r²SCAN+rVV10 predicts that a lone Zn ad-atom directly on InAs(110), with no layer in between has a d_min(adatom–As) at the saddle point of the lowest-energy hopping path of 2.68 Å, a vertical distance above the clean surface's outermost atom at the saddle of the minimum-barrier hop of 0.56 Å, a net atomic charge from Bader analysis at the saddle of the easiest hop of 0.07 e and a size of the adatom's Hirshfeld spin moment at the activated state of the easiest hop of 0.00 μ_B.